Computed values

r2SCAN gives an O atom (bonded to 2 In and 1 Zn; 2.82 Å from the defect) at interstitial H (charge +1; as a hydroxyl; nearest metals Zn at 2.4 Å, In at 2.6 Å, In at 2.9 Å, In at 3.1 Å and Ga at 3.2 Å) in low-density a-InGaZnO$_4$ (ρ = 5.24 g/cm³) (remark: such values missed their lab check; a learned potential made the glass) a quadrupole coupling C_Q of ¹⁷O of 4.50 MHz and a field-gradient asymmetry η of 0.51.